When NH2 on the (110) surface of molybdenum precovered with 7.1 fluorine atoms per nm² (1.12 nm² cell) is calculated with rev-vdW-DF2, the minimum adsorbate–surface N–Mo distance is 2.12 Å and the N–H bond length in the adsorbate is 1.02 Å.